Computed values

Within r2SCAN with hybrid band edges, Y0.7Ge0.3O1.65 deposited on GaN (remark: a learned potential made the glass) is found to have a barrier height for holes going from the semiconductor to the insulator of 1.339 eV.
Within r2SCAN+rVV10 with HSE06 band edges, trigonal MgI2(0001) on cubic AlAs(111)A is found to have a barrier height for holes going from the film to the substrate of -2.22 eV and a barrier height for electrons going from the substrate to the film of -0.06 eV.
Within r2SCAN+rVV10 with HSE06 band edges, tetragonal CdGeAs2(101) on tetragonal CdSiAs2(101), lattice match 2 (remark: not checked against measurements) is found to have a barrier height for holes going from the film to the substrate of 0.28 eV and a barrier height for electrons going from the substrate to the film of -0.72 eV.
Within r2SCAN+rVV10, orthorhombic Rb2P3(001)/monoclinic ZrO2(11-1) is found to have a work of separation per unit area of 0.24 J/m², a shortest nearest-neighbour distance across the interface of 2.85 Å and an interface dipole of -1.51 eV.
Within HSE06, interstitial lithium at an abrupt SiO2/Si(001) interface (1.69×10¹⁴/cm²) (remark: includes band bending; a lone dopant may differ; an idealized interface; this method failed its lab check) is found to have an upward shift of the SiO2 band edges relative to silicon caused by the dopant of -2.37 eV.
Within r2SCAN+rVV10, rhombohedral Sb(0001)/trigonal Ge2Sb2Te5(0001) is found to have a shortest nearest-neighbour distance across the interface of 3.57 Å and an interface dipole of -0.14 eV.
Within r2SCAN+rVV10 with HSE06 band edges, chalcopyrite AgAlTe2(101) on tetragonal Bi2O2Te(101) is found to have a barrier height for holes going from the film to the substrate of 0.18 eV.
Within r2SCAN+rVV10 with HSE06 band edges, the In(101)–4H-structured SiC(11−20) interface is found to have an n-type SBH of 1.56 eV. In the lab, In on SiC (6H) shows a Schottky barrier for electrons of 0.84 eV (300 K, n-type, I-V).
rhombohedral InF3(10-14) on TiSi2-type RuAl2(101) was studied in r2SCAN+rVV10 with HSE06 band edges, where its barrier height for holes going from the film to the substrate equals -5.05 eV and its barrier height for electrons going from the substrate to the film equals 0.80 eV.
Within r2SCAN+rVV10 with HSE06 band edges, monolayer WSe2 contacted by Bi(01-12) (remark: this method failed a lab check: a barrier's change between two contacts, against spectra) is found to have an n-type SBH of 0.694 eV and a p-type SBH of 1.055 eV.
Ga0.6875Al0.3125As/Ga0.4375Al0.5625As, strained to GaAs (110) was studied in HSE06 with spin–orbit coupling, where its barrier height for electrons going from the first layer to the second layer equals 0.082 eV, its barrier height for holes going from the first layer to the second layer equals 0.142 eV, its calculated E_g(first layer) equals 1.719 eV and its calculated E_g(second layer) equals 1.943 eV.
Within r2SCAN, largely disordered Cd3Pb deposited on ZrO2 (remark: a learned potential made the glass) is found to have a work function of the separated electrode of 3.893 eV and a work per unit area to separate the interface without relaxation of 0.414 J/m².
tetragonal Bi2OS2(001)/cubic CdF2(110) was studied in r2SCAN+rVV10, where its work of separation per unit area equals 0.56 J/m², its shortest nearest-neighbour distance across the interface equals 2.71 Å and its interface dipole equals -0.12 eV.
AlAs0.5625Sb0.4375/In0.6875Al0.3125As on InP(001) was studied in HSE06 with spin–orbit coupling, where its barrier height for electrons going from the first layer to the second layer equals -0.591 eV, its barrier height for holes going from the first layer to the second layer equals 0.041 eV, its calculated E_g(first layer) equals 1.553 eV and its calculated E_g(second layer) equals 1.003 eV.
tetragonal MoO2(001)/cubic FeNi3(100) was studied in r2SCAN+rVV10, where its work of separation per unit area equals 2.84 J/m², its shortest nearest-neighbour distance across the interface equals 1.88 Å and its ΔΦ (film relative to the substrate) equals -0.49 eV.
Within r2SCAN+rVV10, the Na(110)–PtCoO2(01−12) interface (remark: this method failed its lab check) is found to have an interface separation energy of 1.51 J/m², an adhesion work (no more than twice the surface energy of the metal) of 0.53 J/m² and a Young's contact angle of 0 degrees.